strained cells' levels (r2SCAN, without spin-orbit coupling) predicts that In2Te2S [R3m] (temperature: 600, bands: hse06, carriers: holes, doping: 19) has a hole deformation potential of 3.5 eV.
strained cells' stresses (r2SCAN+rVV10) predicts that half-Heusler NiYSb has a longitudinal (P-wave) modulus fed into AMSET of 186 GPa.